Computed values

The (10-11) surface of Ir3Sn4 (R-3m) (10.7 Å film) was studied in HSE06, where its WF equals 4.34 eV.
Within PBEsol, Ta5Ru3 (110) (P4/mmm) (11.2 Å slab) is found to have a WF of 4.53 eV.
polonium (311) (Pm-3m) (5.0 Å slab) was studied in optPBE-vdW, where its WF equals 4.91 eV.
Within HSE06, MgZn2-type KNa2 (10-10) (19.0 Å slab) is found to have a WF of 2.43 eV.
TiFe2In (110) (P4/mmm) (6.4 Å slab) was studied in r2SCAN+SOC (remark: doubtful), where its WF equals 4.48 eV.
Within HSE06, La6BiSe5 (010) (C2/m) (13.0 Å slab) is found to have a WF of 2.25 eV.
Within HSE03, the (010) surface of PtAu5 (Cmmm) (17.9 Å film) (remark: doubtful: the k-mesh, or the interpolation on it, may be too coarse) is found to have a WF of 5.04 eV.
PdAu3Al (001) (C2/m) (18.4 Å slab) was studied in BEEF-vdW, where its WF equals 4.80 eV.
La4YIn5 (110) (P4/mmm) (5.4 Å slab) was studied in r2SCAN, where its WF equals 2.92 eV.
BaZrIr (100) (P4/nmm) (7.0 Å slab) was studied in r2SCAN, where its WF equals 2.80 eV.
A slab model of the (001) surface of CaIn2Ir4Sn4 (thickness t ≈ 14 Å (ordered-cell indices), Ge substitution at the outermost Sn sites) was studied in r2SCAN, where its WF equals 4.94 eV.
Within AM05, the (11-20) surface of Ag3Te (P63/mmc) (9.2 Å film) is found to have a WF of 4.59 eV.
A slab model of the (010) surface of AgCo2NiF8 (thickness t ≈ 10 Å (ordered-cell indices), H substitution at the outermost F sites) was studied in PBEsol, where its WF equals 5.08 eV.
The (001) surface of YIrSn (Pnma) (8.0 Å film) was studied in HSE12s, where its WF equals 3.43 eV.
The (11-20) surface of HfZrBiSb (P-3m1) (8.2 Å film) was studied in LDA, where its WF equals 4.42 eV.
Within MS-PBEl, TaSn2 (101) (I4/mcm) (6.5 Å slab) (remark: doubtful: the cells may differ in a second way, such as a distortion that only some of them made, so their differences needn't come from the stated change) is found to have a WF of 4.16 eV.
Within HSE06, a slab model of the (100) surface of CaIrP (thickness t ≈ 8 Å (ordered-cell indices), Sr substitution at the outermost Ca sites) is found to have a WF of 3.30 eV.
MgHfCuZn (110) (F-43m) (4.5 Å slab) was studied in r2SCAN+SOC, where its WF equals 3.95 eV.
A slab model of the (010) surface of Hf4O (~14 Å thick) was studied in HSE12s (remark: doubtful: this k-mesh is coarse for a metal), where its WF equals 3.39 eV.
Within HSE06, a (11-20) film of MgScIr2Ga2 (about 9 Å thick, with Al for the outermost Ga) is found to have a WF of 4.48 eV.
NbRu3Ni2Al4 (010) (Amm2) (8.4 Å slab) was studied in r2SCAN, where its WF equals 4.87 eV.
Zr3RuRh2 (10-10) (P-3m1) (8.0 Å slab) was studied in LDA, where its WF equals 3.91 eV.
Ni3Fe (0001) (P6_3/mmc) (4.0 Å slab) was studied in HSE06, where its WF equals 4.65 eV.
A (11-20) film of Pd2AsTe (about 8 Å thick) was studied in HSE06, where its WF equals 4.95 eV.
Within HISS+SOC, IrPdGe2 (100) (Pmn2_1) (3.6 Å slab) is found to have a WF of 4.92 eV.
The (110) surface of Sc5As4Se (I4/m) (6.0 Å film) was studied in r2SCAN+D3(BJ)-ATM, where its WF equals 3.79 eV.
A slab model of the (001) surface of Ti2Co (approx. thickness: 10 Å, orientation: {100} (parent cubic basis), substitution: Nb for outermost Ti) was studied in WC (remark: doubtful), where its WF equals 4.76 eV.
VRu3Si2 (110) (P4/mmm) (6.2 Å slab) was studied in r2SCAN, where its WF equals 4.79 eV.
Zr2CrZn (110) (P4/mmm) (11.5 Å slab) was studied in r2SCAN, where its WF equals 4.17 eV.
A (10-10) film of FePt2 (about 13 Å thick) was studied in HSE06, where its WF equals 4.90 eV.
Within HSE06, a slab model of the (001) surface of ScHfAg (~12 Å slab cut parallel to {001} of the tetragonal parent structure, with Li occupying the outermost Sc sites) is found to have a WF of 3.54 eV.
Within r2SCAN, La4AgAl (110) (P4/mmm) (8.2 Å slab) is found to have a WF of 3.09 eV.